Computed values

nickel telluride Ni3Te4 (Fd-3m, no. 227) / r2SCAN / nearest neighbours (Ni–Te) 2.46 Å
Mg(VO)2(PO4)2 (C2/m, no. 12) / r²SCAN+U shifted to the HSE06 gap / onset of direct absorption at 1 per μm 3.82 eV / computed onset above band gap 0.09 eV / onset of direct absorption at 10 per μm 6.59 eV / direct absorption at 589 nm 0.00 per μm / efficiency of an ideal solar cell 0.5 μm thick by direct absorption 0.2 %
BaMnO2Cl (Cmcm, no. 63) / r²SCAN+U / computed least direct gap 3.40 eV
sodium uranium tin selenide Na2USnSe4 (P2/m, no. 10) / r²SCAN+rVV10 / sizes of spin moments (with spin-orbit coupling, U) 1.90 μB
neodymium gold germanide NdAuGe (P6_3mc, no. 186) / r2SCAN / interband ε2 (3 eV) 10 / interband ε2 (5 eV) 11
CsNbS4 (C2/c) / r²SCAN+SOC / valence spin splitting 0.00 meV / valence spin splitting coefficient α 0.00 eV Å / conduction spin splitting 0.00 meV / conduction spin splitting coefficient α 0.00 eV Å
MnCuAu5 (P4/mmm) / r2SCAN / mean Bader charge (Mn) 1.11 e / mean Bader charge (Cu) 0.36 e / mean Bader charge (Au) -0.29 e
SrCaCuGeSi2 (Fmmm, no. 69) / r2SCAN / mean interband ε2 from 800 to 2500 nm 12
cesium aluminum fluoride Cs3Al2F9 (P6_3/mmc, no. 194) / HSE06 / computed band gap 9.22 eV
Li4MnSi2O7 (Cc, no. 9) / r²SCAN+U / volume 10.3 Å³/atom
intermetallic Mg2In3Ga2 (P-1, no. 2) / r2SCAN / field gradient Vzz (Mg) 0.62 ×10²¹ V/m² / field gradient's asymmetry (Mg) 0.46 / quadrupole coupling size (Mg) 3.01 MHz / highest NQR line (Mg) 0.868 MHz / field gradient Vzz (Ga) 4.16 ×10²¹ V/m² / field gradient's asymmetry (Ga) 0.89
C13H17N3O (P2_1, no. 4) / r²SCAN+rVV10 / electron mass (along b) 4.0 m_e / electron mass (at 9° from the normal to the ab plane) 18 m_e
Rb3Cd2SnF9 (P-3m1) / r²SCAN shifted to the HSE06 gap / refractive index at 589 nm (across c) 1.65 / refractive index at 589 nm (along c) 1.66
lead bismuth vanadium oxide PbBiVO5 (C2/m, no. 12) / r²SCAN shifted to the HSE06 gap / onset of direct absorption at 1 per μm 3.95 eV / computed onset above band gap 0.26 eV / onset of direct absorption at 10 per μm 4.42 eV / direct absorption at 589 nm 0.00 per μm / efficiency of an ideal solar cell 0.5 μm thick by direct absorption 0.0 %
intermetallic SrCoPdAl5 (Imm2, no. 44) / r2SCAN / mean Bader charge (Sr) 1.34 e / mean Bader charge (Co) -3.79 e / mean Bader charge (Pd) -3.47 e / mean Bader charge (Al) 1.18 e
intermetallic CsNaPdBi2 (Cmcm, no. 63) / r²SCAN+rVV10 / volume 33.0 Å³/atom
LiBaAgGeS4 (I-4, no. 82) / r2SCAN / nearest neighbours (Ge–S) 2.22 Å / nearest neighbours (Li–S) 2.50 Å / nearest neighbours (Ag–S) 2.62 Å / nearest neighbours (Ba–S) 3.21 Å
Mg6RuO8 (Fm-3m) / r2SCAN / bulk over shear modulus 1.45 / longitudinal sound speed 8.21 km/s / transverse sound speed 4.92 km/s / mean sound speed 5.45 km/s / Debye temperature 752 K / minimum lattice thermal conductivity 2.2 W/(m K)
Y3CuN (Cmcm) / r2SCAN / elastic constant (C11) 161 GPa / elastic constant (C12) 53.6 GPa / elastic constant (C13) 54.0 GPa / elastic constant (C22) 136 GPa / elastic constant (C23) 50.0 GPa / elastic constant (C33) 134 GPa
sodium platinum telluride Na2PtTe2 (Cmc2_1, no. 36) / r²SCAN+SOC / valence spin splitting 37 meV / valence spin splitting coefficient α 0.31 eV Å / conduction spin splitting 16 meV
intermetallic NbVW4Mo2 (P-4m2, no. 115) / r2SCAN / states at the Fermi level 0.42 per eV per atom
V12NiPt3 (Pmmm) / r2SCAN / states at the Fermi level per eV per atom of its element (V 3d) 1.12 / states at the Fermi level per eV per atom of its element (Ni 3d) 0.94 / states at the Fermi level per eV per atom of its element (Pt 5d) 0.37
intermetallic Lu2Zn17 (P6_3/mmc, no. 194) / r2SCAN / plasma frequency 4.14 eV / rms Fermi velocity 6.49 ×10⁵ m/s / resistivity times mean free path 20.1 ×10⁻¹⁶ Ω m² / lowest plasma frequency 4.08 eV / highest plasma frequency 4.25 eV / resistivity times mean free path along best axis 19.4 ×10⁻¹⁶ Ω m²
Zr3Ti13 (Amm2) / r2SCAN / states at the Fermi level 0.91 per eV per atom